Calculated properties

Formula & System & Functional & Remark & Surface binding energy of the solute relative to a substitutional site in bulk Ru, negative for binding, for the site inherited from the cleaved boundary [eV] \\
\hline
Cr-decorated (21-31) twin boundary in hcp Ru & one solute atom per 0.93 nm² & r²SCAN & not checked against measurements; the host has moments that may be an artifact & -0.44 \\